First-principles data

formula & space group & case & method & remark & result \\
\hline
gas-phase reaction PMe2(OiPr) → PMe2 + OiPr & - & - & a collision-limit estimate on ωB97M-V//PBE0-D3(BJ) & not checked against measurements & maximum possible log10 k∞ at 200 °C, k∞ in s⁻¹ -20.4; maximum possible log10 k∞ at 300 °C, k∞ in s⁻¹ -13.4; maximum possible log10 k∞ at 400 °C, k∞ in s⁻¹ -8.5 \\
CoSi & P2₁3 & freestanding 1.75 nm thick membrane with (100) surface orientation, made, 32 atomic layers thick, Co/Si termination on both sides, each cut 1.32 Å above the adjacent Co/Si layer, at 300 K, current ∥ the less conductive in-plane <100> axis, atomic-sphere projection & r2SCAN & magnetic here, unlike the bulk, perhaps spuriously; functionals differ widely on its moments & layer-resolved ballistic conductance fraction (layer 25 from the top, Si plane) 0.4 %; layer-resolved ballistic conductance fraction (layer 26 from the top, Co plane) 8.8 %; layer-resolved ballistic conductance fraction (layer 27 from the top, Co plane) 8.9 %; layer-resolved ballistic conductance fraction (layer 28 from the top, Si plane) 0.6 %; layer-resolved ballistic conductance fraction (layer 29 from the top, Si plane) 0.4 %; layer-resolved ballistic conductance fraction (layer 30 from the top, Co plane) 11.7 % \\